Task: estimate the r2SCAN+rVV10 result for CoPt3O8 [R-3m] (at 600 K).
Answer: median v_g (heat carriers, lowest-κ direction) 1.2 km/s and median τ of heat-carrying phonons along the direction of lowest κ 32 ps

Q: What does r2SCAN+rVV10 give for MnNiS4 [No. 12] (300 K)?
A: The median speed of the phonons responsible for heat conduction along the easiest heat-flow direction is 2.9 km/s and the median τ_ph (heat carriers, highest-κ direction) is 20 ps.

Q: What does r2SCAN give for β-PtO2 [Pnnm] (at 300 K)?
A: The median speed of the phonons responsible for heat conduction along the easiest heat-flow direction is 2.9 km/s and the median τ_ph (heat carriers, highest-κ direction) is 46 ps.

Task: estimate the r2SCAN+rVV10 result for Mn3PSe8 [R-3m] (at 300 K).
Answer: median v_g (heat carriers, lowest-κ direction) 1.3 km/s and median τ of heat-carrying phonons along the direction of lowest κ 66 ps

Q: What does r2SCAN+rVV10 give for OSbSe [No. 5] (600 K)?
A: The median speed of the phonons responsible for heat conduction along the easiest heat-flow direction is 1.4 km/s and the median τ_ph (heat carriers, highest-κ direction) is 2.7 ps.

Task: estimate the r2SCAN+rVV10 result for AlBiSe [No. 11] (300 K).
Answer: median v_g (heat carriers, lowest-κ direction) 0.67 km/s and median τ of heat-carrying phonons along the direction of lowest κ 38 ps

Task: estimate the r2SCAN+rVV10 result for AmKSe4 [No. 125] (300 K).
Answer: median speed of the phonons responsible for heat conduction along the easiest heat-flow direction 1.4 km/s and median τ_ph (heat carriers, highest-κ direction) 9.7 ps

Task: estimate the r2SCAN+rVV10 result for As2K2Si [No. 72] (300 K).
Answer: median speed of the phonons responsible for heat conduction along the easiest heat-flow direction 2.3 km/s and median τ_ph (heat carriers, highest-κ direction) 5.5 ps

Q: What does r2SCAN give for AuF6Sr [No. 2] (300 K)?
A: The median speed of the phonons responsible for heat conduction along the easiest heat-flow direction is 1.6 km/s and the median τ_ph (heat carriers, highest-κ direction) is 2.6 ps.

Q: What does r2SCAN+U give for F4MnV [No. 65] (300 K)?
A: The median v_g (heat carriers, lowest-κ direction) is 2.2 km/s and the median τ of heat-carrying phonons along the direction of lowest κ is 5.6 ps.

Task: estimate the r2SCAN+rVV10 result for CoCsS3Tm [No. 63] (300 K).
Answer: median speed of the phonons responsible for heat conduction along the easiest heat-flow direction 1.4 km/s and median τ_ph (heat carriers, highest-κ direction) 11 ps

Task: estimate the r2SCAN result for BaGeTeO6 [P-31c] (at 600 K).
Answer: median v_g (heat carriers, lowest-κ direction) 2.1 km/s and median τ of heat-carrying phonons along the direction of lowest κ 7.2 ps